Computed values

Task: estimate the PBEsol result for orthorhombic HfSi4Ti in Pmma.
Answer: electronic DOS in a window of about ±0.4 eV centered on the Fermi energy 0.268 states/eV per atom

Task: estimate the r2SCAN result for oxygen at the nitrogen position in hexagonal GaN2Ti3 in P63/mmc (1 of 16 replaced).
Answer: electronic DOS in a window of about ±0.4 eV centered on the Fermi energy 0.467 states/eV per atom